Calculated properties

## orthorhombic Ga<sub>3</sub>Sc<sub>4</sub>Si (No. 25), ion: Ga, by: vacancy, directions: 1
a learned potential (on structures that it relaxed and DFT didn't) results
activation energy for gallium migration by the vacancy mechanism along the most favourable path, from a machine-learned interatomic potential: 0.30 eV